First-principles data

With r²SCAN, we obtain for Mg₂Zn₃S₂Se₃ (Imm2, No. 44) ((010) biaxial strain, ε_∥ = +2%, ε_⊥ = 0) a hole mass (harmonic mean over directions) of 0.503 m_e, an energy relative to the unstrained cell of 8.024 meV/atom and a mean in-plane stress, positive in tension of 2.713 GPa.
With SevenNet-l3i5 (machine-learned potential), we obtain for TiPdAu (I4mm, No. 107) (-3% axial strain along [110] at fixed cross-section) an energy relative to the unstrained cell of 11.77 meV/atom and a uniaxial stress, positive in tension of -8.140 GPa.
Calculations on Cu₂MnGeS₄ (I4̄2m, No. 121) ((001) biaxial strain, ε = -1%) with r²SCAN yield a volume of 19 Å³ per atom.
With rev-vdW-DF2, we obtain for MoReS₄ (P6̄m2, No. 187) (at a pressure of 0.5 GPa) a magnetic moment of 0.0 μB per atom.
With r²SCAN, we obtain for Zr2Si (I4/mcm) (+0.75% uniaxial strain along [001]) a lattice constant a of 6.621 Å, a lattice constant c of 5.331 Å, a density of 5.984 g/cm³, a mean distance to the nearest neighbour of 2.775 Å, a shortest distance from Si to its first shell of neighbours of 2.666 Å and a longest distance from Si to its first shell of neighbours of 2.829 Å. In the lab, unstrained Zr2Si (CuAl2 type (C16), I4/mcm) shows a = 6.612, c = 5.294 Å (X-ray diffraction). In the lab, unstrained Zr2Si (I4/mcm) shows a density of 5.99 g/cm³.
Calculations on HfW₃Se₅Te₃ (P3m1, No. 156) with rVV10 yield a density of 8.607 g/cm³, a mean distance to the nearest neighbour of 2.664 Å, a lattice constant a of 3.571 Å, a lattice constant c of 26.33 Å and a mean distance from the Hf site to its 6 nearest neighbours of 2.763 Å.
With HSE, we obtain for InBiS2 (R-3m) (+2.4% biaxial strain in the (0001) plane, other dimensions held) a calculated band gap of 0.0 eV.
With GGA-PBEsol, we obtain for Pt₂Au₃ (R3̄m, No. 166) (at a pressure of 2 GPa) a volume of 16 Å³ per atom.
Calculations on CdAsI (P2₁/m, No. 11) ((001) biaxial strain, ε = -3%) with r2SCAN+D3(BJ) yield a calculated band gap of 0.0 eV.
With HSE, we obtain for CoI₃ (C2/m, No. 12) (-1.6% uniaxial deformation along [010]) a calculated band gap of 1.5 eV.
Calculations on Ag7Tl (Fm-3m) with GGA-PBEsol yield a lowest optical phonon at the zone centre (negative if imaginary) of 59.70 cm⁻¹.
Calculations on CrPb4S2Te3 (I4mm) with r²SCAN yield a density of states within about 0.2 eV of the Fermi level of 0.183 states/eV per atom, a spin polarisation near the Fermi level of 73.21 % and a largest spin moment on one atom of 3.882 μB.